First-principles data

At the ωB97M-V/SMD//B3LYP-D4 level, the first reaction intermediate in the H3O⁺-assisted hydrolytic scission of the Si–O linkage of Si(OSiH3)F2–OSiH3 (modelling SiO2) in water (4 further explicit waters, etchant at 1 mol/L, associative path; at this point: adduct) shows a Wiberg bond order between the central Si and the leaving O of 0.66, a q_IAO(central Si) of 1.98 e and a q_IAO(leaving O) of -1.00 e.

According to r2SCAN+rVV10, the reaction Y* + 3 HCl(g) + 2 PMe3(g) → Y vacancy holding 3 H + YCl3(PMe3)2(g) at a top Y atom (originally bonded to 5 O) on clean bixbyite Y2O3(111) (1.94 nm^2 surface supercell) (remark: not checked against measurements) has an overall energy of reaction per atom etched of -2.81 eV.

At the HSE06 level, Na on Ta's site in ferroelectric LiTaO3 in R3c (with the pure elements as reservoirs) (remark: a hybrid suits this metal reservoir poorly; not checked against measurements) shows a formation energy (charge 0, Fermi level at VBM) of 12.28 eV.

At the r2SCAN+rVV10 level, a near-interface Ga dangling bond with three N back-bonds at SiO2 on both polar faces of GaN (0.7 Å into the GaN from interface 1, the Ga face, (0001), of GaN against SiO2, total charge 0, reaction: among the atoms of Ga-H + HF, a step that breaks Ga-O and F-H and forms Ga-F and H-H) (remark: one path at one site in one model; the H2 is bound to the site; an end point may not be fully relaxed; the path dips below its end; not checked against measurements) shows an E_FS − E_IS of -0.65 eV.

According to LAK with a full core hole on r2SCAN geometries, an O atom (neighbours Ga at 1.88 Å (which has 4 O), Zn at 1.98 Å (4 O), Zn at 2.04 Å (4 O), In at 2.48 Å (6 O)) in amorphous In-Ga-Zn oxide (In:Ga:Zn = 1:2:1) (defect-free, quenched sample 6, 1 eV broadening, energy scale calibrated to ZnO's measured peak) (remark: not checked against measurements; a learned potential made the glass) has a peak absorption cross section at the oxygen K edge (1st peak out of 2) of 1.42 Mb and an O K-edge XAS peak cross-section (peak 2 of 2) of 0.60 Mb.

According to r2SCAN, an O atom (bonded to 2 In and 1 Ga; 2.98 Å from the defect) at an O vacancy (charge 0; the missing O was bonded to 2 In and 2 Ga; nearest metals Ga at 1.5 Å, Ga at 1.7 Å, In at 2.5 Å, In at 2.7 Å and In at 3.6 Å) in amorphous In-Ga oxide (In:Ga = 3:1) (remark: not checked against measurements; a learned potential made the glass; with the core hole its sign may differ) has an O 1s BE shift (initial state only) vs. mean O BE of the defect-free film of -0.43 eV and an initial-state O 1s core-level binding energy shift relative to the same atom in the defect-free structure of -0.18 eV.

According to DD-PBE0 on HSE06 geometries, a pair made of Y on the Al site and a N vacancy in 2H-AlN (charge -2, spin 1/2, about Cs symmetry, nucleus: Al with 4 N at 1.86 to 1.90 Å, 5.3 Å from the atom with the most spin, mean of 2 alike) has an e²qQ/h of ²⁷Al of -3.14 MHz and an integrated spin magnetization in the atom's Voronoi volume of 0.012 electrons.

At the HSE06 on r2SCAN geometries level, a hydroxyl's O at an O vacancy holding two H (charge +2) in In-Ga-Zn oxide (amorphous, 1:1:4 metal atomic ratio) (remark: such values missed their lab check; a learned potential made the glass; some sites aren't minima in HSE06) shows an unsigned ¹⁷O QCC (C_Q), avg. of 6 sites of 5.64 MHz, a min abs(C_Q) of ¹⁷O over 6 sites of 4.59 MHz, a max abs(C_Q) of ¹⁷O over 6 sites of 6.57 MHz and a 1σ spread in the magnitude of C_Q(¹⁷O) across 6 sites of 0.64 MHz.

At the r2SCAN ΔSCF on r2SCAN+rVV10 geometries level, a surface Ti atom (bonded to 5 N, and to Ga of the adsorbate; 0.1 Å below the adsorbate-free surface's top heavy atom) beside intact adsorbed GaCl3 on bare, unpassivated (100) TiN (surface coverage 0.86 nm⁻²) (remark: its lab check passed, but had no case like this; partly dissociated, with a bond stretched by over 18%; at best metastable, as a reacted form is lower) shows a XPS chemical shift of Ti 2p3/2 from the substrate component of 0.14 eV, a Ti 2p3/2 XPS shift due to initial-state effects, measured from the substrate's own peak of 0.21 eV and a Ti 2p3/2 final-state shift vs. the substrate line of -0.07 eV.

According to ωB97M-V//r2SCAN+rVV10, MoCl5 adsorbed on the hydroxylated (0001) surface of wurtzite ZnO with 5.6 bridging OH per nm² (molecular adsorption, coverage 0.92 nm⁻²) (remark: not checked against measurements; partly dissociated, with a bond stretched by over 18%; the slab has an unscreened polarization field; at best metastable, as a reacted form is lower in r2SCAN+rVV10; a bond of the surface opens) has an adsorption energy (negative if bound) of -5.01 eV.

At the transition-state theory on HSE06-D3(BJ)//r2SCAN+rVV10 with a ωB97M-V cluster correction level, the reaction O-Si(OEt)3* + N2H4 → O-Si(OEt)2(NHNH2)* + EtOH (co-reactant's ligand exchange; following O-H* + Si(OEt)4 → O-Si(OEt)3* + EtOH; the grafted Si is bonded to one O of the surface) on hydroxylated α-cristobalite SiO2(101) (single silanols, 4.9 OH/nm²) (slab area 1.63 nm² per cell) (remark: r2SCAN+rVV10 missed its lab check on barriers; a higher saddle may lie on the way) shows a log10 of the barrier-crossing rate in s⁻¹ per vacant site from the gas phase at 100 °C and 1 Torr of -7.9, a log10 of the barrier-crossing rate in s⁻¹ per vacant site from the gas phase at 200 °C and 1 Torr of -6.2, a log10 of the barrier-crossing rate in s⁻¹ per vacant site from the gas phase at 300 °C and 1 Torr of -5.0, a log10 of the barrier-crossing rate in s⁻¹ per vacant site from the gas phase at 400 °C and 1 Torr of -4.2, a log10 of the first-order rate constant in s⁻¹ for barrier crossing from the adsorbed state at 100 °C of -7.6 and a log10 of the first-order rate constant in s⁻¹ for barrier crossing from the adsorbed state at 200 °C of -3.6.

At the HSE06 ΔSCF on r2SCAN+rVV10 geometries level, a surface Hf atom (bonded to 6 O, and to C of the adsorbate; 0.9 Å below the adsorbate-free surface's top heavy atom) beside intact adsorbed AlMe2(OiPr) on pristine monoclinic HfO2(-111) (surface coverage 0.76 nm⁻²) (remark: its lab check passed, but had no case like this; its calibration, in a metal, may not carry over; less sure for a transition metal in a compound) shows an E_B(Hf 4f7/2) (adsorbate-free surface E_vac = 0, calibrated to one experimental line) of 21.76 eV.

At the RPBE on rescaled r2SCAN geometries level, a freestanding 0.65-nm-thick (111)-oriented thin film of HfN in Fm-3m, cubic (5 atomic planes, both outermost planes Hf, [1-21] transport at 300 K) (remark: not checked against measurements; very sensitive to the Fermi level) shows a width-normalized ballistic conductance of 5.34 G₀/nm, a ballistic Landauer conductance per cross-sectional area G/A of 0.630 ×10¹⁵ S/m², a ballistic G/A as a fraction of the bulk value of 0.555, a fraction of bulk conductivity at the same constant scattering time of 0.200 and a majority-spin fraction of the ballistic conductance of 28 %.

At the LAK on r2SCAN geometries level, a Ga atom (bonded to 4 O; 2.81 Å from the defect) at an O vacancy (charge 0; the missing O was bonded to 2 Ga and 1 Zn; nearest metals Ga at 1.6 Å, Zn at 1.7 Å, Ga at 2.8 Å, Zn at 3.0 Å and Ga at 3.2 Å) in gallium zinc oxide (amorphous, 1 Ga per 1 Zn) (remark: such values missed their lab check; a learned potential made the glass; the sign means little, as η is near 1) shows a gallium-71 quadrupolar coupling C_Q of 26.7 MHz.

At the HSE06 on r2SCAN geometries level, Se_N at a c-type screw threading dislocation in GaN in P6_3mc, hexagonal (b = [0001], line direction [0001], lowest-energy core found, one defect every 10.4 Å along the line) (remark: the same calculation in r2SCAN missed its lab check in Si) shows a binding energy to the dislocation in charge state +1 (positive = attractive) of 2.20 eV.

At the DD-PBE0 on HSE06 geometries level, Si on In's site next to a vacancy of P in zinc-blende InP in F-43m (charge +1, spin 1/2, about Cs symmetry, nucleus: In with 4 P at 2.54 to 2.60 Å, 4.02 Å from the atom with the most spin) (remark: the isotropic part lacks core polarization) shows an indium-115 isotropic HFC constant of 160 MHz and an axial component of the ¹¹⁵In hyperfine tensor, (A∥ − a_iso)/2 of 13.4 MHz.

At the r2SCAN level, Ge on Si's site next to Ge on Si's site in beta-Si3N4 in P63/m (net spin 0 μB at charge 0 and 1 μB at charge -1) (remark: one charge is never the lowest (negative U); the pair isn't bound at some charges; from an extrapolated curve; such barriers missed their lab check, and real ones can be far lower) shows a classical activation energy for electron capture at charge 0, from the CC diagram of 0.28 eV, an activation barrier for capture of an electron at charge 0, Marcus model of 0.29 eV and a Marcus barrier for hole capture in charge state -1 of 1.87 eV.

At the HSE06 + one-dimensional multiphonon theory level, an interstitial H atom in alpha-quartz GeO2 in P3_121, trigonal (M_tot = 1 μ_B at q = 0, M_tot = 0 μ_B at q = -1) (remark: one charge is never the lowest (negative U); one vibration describes it poorly; from an extrapolated curve; other routes probably dominate; depends on where the coupling is taken; such values missed their lab check badly, and real capture can be far faster) shows a direct MPE hole capture cross section at 300 K (initial charge -1) of 1.3e-19 cm², a direct MPE hole capture cross section at 150 K (initial charge -1) of 2.9e-20 cm², a direct MPE hole capture cross section at 450 K (initial charge -1) of 7.7e-19 cm², a C_p (300 K, direct multiphonon capture, defect charge q = -1 before capture) of 4.8e-13 cm³/s and an E_a of the hole-capture cross-section σ_p(T) around 300 K (initial charge state q = -1) of 0.09 eV.

At the LAK on r2SCAN geometries level, an O atom (bonded to 4 Zn; 2.93 Å from the defect) at interstitial H (charge -1; as a hydroxyl; nearest metals Zn at 2.3 Å, Zn at 2.3 Å, Zn at 2.6 Å, In at 2.6 Å and In at 2.6 Å) in indium zinc oxide (amorphous, 1 In per 5 Zn) (remark: such values missed their lab check; a learned potential made the glass; metals trap two of the electrons, and in HSE06 such forms are almost never as stable as charge +1; the sign means little, as η is near 1) shows an oxygen-17 quadrupolar coupling C_Q of -1.89 MHz.

At the harmonic transition-state theory on rev-vdW-DF2 level, the reaction Mo(PhMe)2* → Mo(PhMe)* + PhMe* on Mo(110) precovered with 1.1 PhMe per nm² (1.75 nm² cell) (remark: this method missed its lab check on clean surfaces' barriers; the barrier may be far too high, as the path may not begin at the reactant's lowest pose; the path may rise further; only an estimate, as no saddle converged; may be too fast, as any rise to the separated fragments isn't counted) shows a lg(k_fwd/s⁻¹) at 200 °C of 1.3, a lg(k_fwd/s⁻¹) at 300 °C of 3.3 and a lg(k_fwd/s⁻¹) at 400 °C of 4.7.

At the LDA on r2SCAN+rVV10 geometries level, an MFM capacitor at V = 0 (film: Pca21 Hf0.5Zr0.5O2 (001), both electrodes: TiN (111) with Ti termination) (film 8 cation planes thick, ordered alloy, rock-salt TiN strained in-plane to the film, abrupt one-domain model, polarization measured against cubic fluorite, Ta-for-metal substitution in the electrode's first plane at the top interface, polarization toward the top interface) (remark: not checked against measurements; the reference film became distorted at an interface) shows a change in the top-interface n-type Schottky barrier height relative to the unmodified interface of 0.77 eV.

At the CCSD(T) with measured sublimation enthalpies and rev-vdW-DF2's formation energy of the solid level, the reaction TiCpCl3(g) + 7/6 Si3H8(g) → TiSi2(s) + 3/2 SiCl2(g) + 5/2 C2H4(g) + 13/6 H2(g) shows a ΔH_rxn(298 K) of 1.92 eV.

According to r2SCAN+rVV10, a polar o-phase (Pca21) HfO2 (010) film with 6 layers of metal ions and vacuum on both sides (polar axis c, 2×1 cell, bare, doped with 2 La for Hf and 1 O vacancy per 53 Å² cell, dopants in the second cation layer at the face with the higher vacuum level before doping) (remark: not checked against measurements) has a solution energy (hexagonal La2O3 consumed, monoclinic HfO2 formed) of -0.466 eV per La and a vacuum-level offset relative to its undoped value (high-E_vac face minus low-E_vac face, labelled prior to doping) of -0.46 eV.

According to RPBE//r2SCAN+rVV10, the reaction Ni* + 4 CO(g) → Ni(CO)4(g) at the added Ni atom (originally bonded to 3 Ni) on Ni(111) with an adatom (1.30 nm^2 surface supercell) (remark: not checked against measurements) has an overall energy of reaction per atom etched of -3.65 eV.

According to r2SCAN molecular dynamics, the recoil ejection of GeF from the surface of initially bare Ge(100), with buckled dimers (p(2×2)), then modified (added F: 9.4 per nm²) (kick along the outward normal to the group GeF as a whole, which has 2 Ge-Ge and 2 Ge-F bonds to the surface and whose Ge lies 1.73 Å below the highest atom, 1.28 nm² cell at 0 K, one trajectory after a recoil of 5.927 eV) has a peak restoring force on the GeF group of 3.21 eV/Å, a Δz of GeF at F_max of 0.70 Å, a polar ejection angle θ of GeF at the moment of escape of 7 degrees, a lateral center-of-mass kinetic energy of GeF upon detachment from the surface of 0.01 eV, a rotation-vibration kinetic energy of the GeF fragment as it breaks free of the surface of 0.01 eV and a kinetic energy of the substrate when the GeF group clears the surface of 0.50 eV.

According to HSE06, Ag on the Zr site in ordered Hf0.5Zr0.5O2 in Cmmm, orthorhombic has a shortest Ag–O bond length, q = +1 of 2.01 Å, a silver displacement from the lattice site in the +1 charge state of 0.00 Å, a shortest Ag–O bond length, q = 0 of 2.04 Å, a silver displacement from the lattice site in the 0 charge state of 0.00 Å, a shortest Ag–O bond length, q = -2 of 2.13 Å and a silver displacement from the lattice site in the -2 charge state of 0.00 Å.

At the r2SCAN level, amorphous indium gallium zinc oxide (In:Ga:Zn = 3:2:1 in atomic ratio) with interstitial oxygen (site in which it sits as a peroxide ion with charge 0, the two O atoms having In neighbours at 2.28, 2.43, 2.49 Å and at 2.14, 2.20, 2.43 Å respectively) (remark: a learned potential made the glass; not checked against measurements, and a related check on crystals missed; a single hole may be bound too weakly; one site in one model; a lower form of another sort isn't counted; the holes would rather be in the valence band) shows a (2−/−) CTL below the CBM of 1.34 eV and a (2−/−) CTL above the VBM of -0.01 eV.

According to HSE06 on r2SCAN geometries, the nearest metal to an H on metal at an O vacancy holding one H (charge -1; with two electrons trapped on metals) in amorphous In-Ga-Zn oxide (In:Ga:Zn = 2:3:1) (remark: such values missed their lab check, which had only other elements; a learned potential made the glass; most sites are probably less stable than at charge +1) has a mean absolute nuclear quadrupole coupling constant C_Q of indium-115 across 5 sites where that atom is indium of 345 MHz, a min abs(C_Q) for ¹¹⁵In over 5 sites where that atom is In of 198 MHz, a magnitude of the ¹¹⁵In NQCC C_Q, highest of 5 In-occupied sites of 471 MHz and a spread (1 s.d.) in the absolute value of the nuclear quadrupole coupling constant C_Q of ¹¹⁵In among 5 sites where the atom is indium of 99 MHz.

At the r2SCAN+rVV10//rev-vdW-DF2 level, the decomposition of CH3CH2I* to C2H5* + I* over Ru(0001) in the presence of coadsorbed cyclopentadienyl (Cp) at 1.9 nm⁻² (cell cross-section 1.59 nm^2) (remark: the same calculation in rev-vdW-DF2 missed its lab check on clean surfaces' barriers; further bonds break past the saddle) shows a transition-state energy relative to the adsorbed reactant of 0.12 eV and an activation barrier for the back reaction starting from separately adsorbed products of 1.74 eV.

According to r2SCAN on HSE06 geometries, a pair made of Ga on the Al site and Hf on the Al site in corundum (Al2O3) (charge 0, spin 1/2, about C3 symmetry, nucleus: Al with 6 O at 1.80 to 2.00 Å, 2.91 Å from the atom with the most spin, mean of 3 alike) (remark: this charge is never the stable one; the isotropic part lacks core polarization) has an a_iso(²⁷Al) of -3.19 MHz and a b(²⁷Al) = (A_∥ − A_iso)/2 of 0.51 MHz.

At the LDA level, Sr5Ti4O13:Pb (Ruddlesden-Popper structure, 2 Pb in place of Sr per 2 f.u.) (lowest-energy arrangement found, stress-free, in P-1, axes from the undistorted RP structure with a ≤ b) (remark: the same calculation in PBEsol on the r2SCAN+rVV10 structure missed its lab check) shows an optical dielectric constant ε_opt (E ∥ a) of 6.41, an electronic dielectric constant ε_∞ along b of 6.30 and a cc component of the high-frequency dielectric tensor ε_∞ of 6.24.

According to r2SCAN, Ag on Ti's site in tetragonal SrTiO3 in I4/mcm (net spin 1 μB at charge 0 and 2 μB at charge -1) (remark: one charge is never the lowest (negative U); depends on the cell's size; may include a distortion of the host itself; this method missed its lab check) has a (−/0) CTL above the VBM of 0.59 eV and a (−/0) CTL below the CBM of 1.71 eV.